DFT results

Q: What does r2SCAN give for an O vacancy with added 2 H near the interface of amorphous Al2O3 on ZnO(11-20) (0.5 Å into the ZnO from interface 1) (remark: one site in one model; the passivant doesn't stay bonded at the defect; a nearby site is lower; a lower state of another sort isn't counted; not checked against measurements)?
A: The binding energy (positive if bound) relative to 2 separate atoms of interstitial H 5.5 Å into the ZnO (Fermi level at the VBM of ZnO) is 1.33 eV.